## orthorhombic SrZnGa$_2$ [Cmcm], (001) surface plane, thickness t = 10.1 Å
DFT-r2SCAN results
average DOS within approximately ±0.2 eV of the Fermi level: 0.640 states/eV per atom

## CaMg3Zn [P21/m], (010) surface, 6.4 Å film
HISS results
remark: doubtful
average DOS within approximately ±0.2 eV of the Fermi level: 0.438 states/eV per atom

## trigonal Ti$_2$TaC$_2$N [P-3m1], (10-10) surface plane, thickness t = 5.3 Å
DFT-r2SCAN results
average DOS within approximately ±0.2 eV of the Fermi level: 0.490 states/eV per atom

## MgYbGa4 [P-6m2], (11-20) surface, 8.7 Å film
DFT-PBEsol results
average DOS within approximately ±0.2 eV of the Fermi level: 0.755 states/eV per atom

## rhombohedral Y$_2$SiSe [R-3m], (11-20) surface plane, thickness t = 8.1 Å
r2SCAN+rVV10 results
average DOS within approximately ±0.2 eV of the Fermi level: 0.324 states/eV per atom

## hexagonal Mo$_3$Ru$_5$ [P-6m2]
r2SCAN+D3(BJ) results
average DOS within approximately ±0.2 eV of the Fermi level: 0.868 states/eV per atom

## Rh2In3 [P-3m1]
DFT-HSE06 results
average DOS within approximately ±0.2 eV of the Fermi level: 0.528 states/eV per atom

## tetragonal Nb$_2$MoGa$_2$ [P4/mbm], (100) surface plane, thickness t = 10.1 Å
MVS results
average DOS within approximately ±0.2 eV of the Fermi level: 0.631 states/eV per atom

## hexagonal Zr$_6$SiSb$_2$ [P-62m], (10-10) surface plane, thickness t = 6.5 Å
optPBE-vdW results
average DOS within approximately ±0.2 eV of the Fermi level: 1.113 states/eV per atom

## monoclinic Sr$_2$PdAg [P2$_1$/m], (010) surface plane, thickness t = 9.2 Å
DFT-PBEsol results
average DOS within approximately ±0.2 eV of the Fermi level: 0.595 states/eV per atom

## monoclinic ScHf$_5$C$_6$ [C2/m], (010) surface plane, thickness t = 4.9 Å
DFT-r2SCAN results
average DOS within approximately ±0.2 eV of the Fermi level: 0.456 states/eV per atom

## tetragonal MgLaPdSi$_2$ [I-4m2], (100) surface plane, thickness t = 12.5 Å
DFT-r2SCAN results
remark: doubtful
average DOS within approximately ±0.2 eV of the Fermi level: 0.325 states/eV per atom